{"formula": "TiAlN₂", "sg": "Cm", "xc": "PBEsol", "density of states within about 0.4 eV of the Fermi level [states/eV per atom]": 0.335, "energy relative to the P3m1 order [meV/atom]": -101.7}
{"formula": "FePt₄PdP", "sg": "P4/mmm", "xc": "N12", "density of states within about 0.4 eV of the Fermi level [states/eV per atom]": 0.623, "largest spin moment on one atom [μB]": 3.212}
{"formula": "Sn₂Si₁₁C", "sg": "Imm2", "xc": "r2SCAN", "density of states within about 0.4 eV of the Fermi level [states/eV per atom]": 0.105}
{"formula": "AgGaTe₂ (silver gallium ditelluride)", "sg": "Amm2", "case": "cell parameters taken from AgAlTe₂", "xc": "WC", "density of states within about 0.4 eV of the Fermi level [states/eV per atom]": 0.282}
{"formula": "Mn₃FeCo₂Ni₆", "sg": "Pmm2", "case": "(001) biaxial strain, ε = +2%", "xc": "HSE06", "density of states within about 0.4 eV of the Fermi level [states/eV per atom]": 0.378, "spin polarisation near the Fermi level [%]": -51.82, "largest spin moment on one atom [μB]": 3.778}
{"formula": "MoW3Rh8", "sg": "Pm", "xc": "PBEsol", "density of states within about 0.4 eV of the Fermi level [states/eV per atom]": 0.740, "energy relative to the Cm order [meV/atom]": -0.088}
{"formula": "NbMoSe₄", "sg": "R3m", "case": "under 2 GPa", "xc": "r2SCAN+D3(BJ)", "density of states within about 0.4 eV of the Fermi level [states/eV per atom]": 0.373}
{"formula": "NbTe₂ (niobium(IV) telluride)", "sg": "P6̄m2", "case": "under uniaxial strain of -3% in the [11̄00] direction", "xc": "LDA", "density of states within about 0.4 eV of the Fermi level [states/eV per atom]": 0.794}
{"formula": "Ni3Ti-type TiPt₃", "case": "+3.38% shear deformation between [0001] and [112̄0]", "xc": "WC", "density of states within about 0.4 eV of the Fermi level [states/eV per atom]": 0.560}
{"formula": "Al₆PSb₅", "sg": "Pmmm", "case": "under 4.5 GPa", "xc": "LAK", "density of states within about 0.4 eV of the Fermi level [states/eV per atom]": 0.409}
{"formula": "In₅Te₆", "sg": "C2/m", "case": "(010) biaxial strain, ε = -3%", "xc": "LDA", "density of states within about 0.4 eV of the Fermi level [states/eV per atom]": 0.304}
{"formula": "Ca₂SiTe₄", "sg": "P2/m", "xc": "HSE06", "density of states within about 0.4 eV of the Fermi level [states/eV per atom]": 0.291}